- ScBi₃Sb₂Te₉ [P3m1]: SevenNet-l3i5+D3(BJ) (machine-learned potential) formation energy -0.37 eV/atom
- MgCdCu4O6 [Pmm2]: DFT (r2SCAN) formation energy -1.16 eV/atom
- cesium hexachlororhenate [Fm3̄m]: SCAN formation energy -1.63 eV/atom
- Ba₂TlNbO₆ [R3̄]: rev-vdW-DF2 (remark: doubtful: it includes the strain energy of another functional's geometry) formation energy -2.53 eV/atom
- AgAuS [Ima2]: PBEsol+D3(BJ) (remark: doubtful: it includes the strain energy of another functional's geometry) formation energy 0.07 eV/atom
- RbLi₂YCl₆ [R3̄]: DFT (PBEsol) formation energy -2.11 eV/atom
- CdBe₄S₂Se₃ [Imm2]: PET-OMAD-S (machine-learned potential) formation energy -0.81 eV/atom
- Th4N2As2SO [C222]: DFT (PBEsol) formation energy -1.79 eV/atom